{"compound": "α-quartz-type SiO2(10-10) with a vicinal silanol density of 7.6 per nm²", "system": "Al atom (in C2H6Al; bonded to 2 C, and to 2 O of the surface) of the adsorbed product of the step O-H* + AlMe3 → O-AlMe2* + CH4, coverage 0.76 per nm²", "method": "PBEsol ΔSCF on r2SCAN+rVV10 geometries", "remark": "not checked against measurements; the product may have lower forms", "core-level Al 2p3/2 binding-energy shift (relative to Al bonded to 3 C in gaseous AlMe3) [eV]": -0.56}
{"compound": "m-hafnium dioxide", "system": "defect pair of substitutional C on the O site and substitutional Zr on the Hf site, charge +3, spin 1/2, on the O site with 3 Hf at a mean 2.08 Å, about C1 symmetry, nucleus: Hf with 6 O at 2.03 to 2.28 Å and 1 C at 2.45 Å, 2.45 Å from the atom with the most spin", "method": "DD-PBE0 on HSE06 geometries", "remark": "the isotropic part lacks core polarization", "isotropic ¹⁷⁷Hf hyperfine coupling a [MHz]": 60.4, "axial ¹⁷⁷Hf hyperfine coupling b (A∥ = a + 2b) [MHz]": 6.87}